Computed values

compound & system & theory & result \\
\hline
ZnO (zinc oxide) & point defect Ir$_{Zn}$, +1 charge state, spin-1, near-Cs symmetry & DD-PBE0 on HSE06 geometries & net unpaired spin on all iridium atoms combined 1.41 electrons; net unpaired spin on all oxygen atoms combined 0.53 electrons; net unpaired spin on all zinc atoms combined 0.06 electrons \\
rutile titanium dioxide & point defect Ir$_{Ti}$, defect charge 0, spin quantum number 1/2, local symmetry approx. C2h & r2SCAN on HSE06 geometries & net unpaired spin on all iridium atoms combined 0.60 electrons; net unpaired spin on all oxygen atoms combined 0.39 electrons; net unpaired spin on all titanium atoms combined 0.01 electrons \\